HSE06 hybrid DFT run on diamond-cubic Ge [Fd-3m], interstitial P, charge +1 (remark: from a small supercell, whose images affect the defect strongly) finished: d(P–Ge) for the 6th nearest Ge atom = 3.17 Å, P–Ge stretching force constant for the 6th nearest Ge atom = 0.4 eV/Å²